DFT results

With r2SCAN ΔSCF on r2SCAN+rVV10 geometries, we obtain for a C atom (in C3H8Si; bonded to 2 H and Si) of the adsorbed product of the step O-SiMe3* + H → O-SiMe2(CH2)* + H2 (earlier: SiMe3(NMe2) binds at O-H and loses NMe2 as HNMe2) on α-cristobalite SiO2(101) with 4.9 single silanols per nm² (coverage 0.61 per nm²) (remark: not checked against measurements; the product may have lower forms; less sure, as electrons probably drifted into a level that the hole pulls down; about the mean of a spin-split line) a core-level C 1s binding-energy shift (relative to C bonded to 3 H and Si in gaseous SiMe3(NMe2)) of 0.57 eV and a final-state (screening) part of the C 1s shift (relative to C bonded to 3 H and Si in gaseous SiMe3(NMe2)) of -0.74 eV.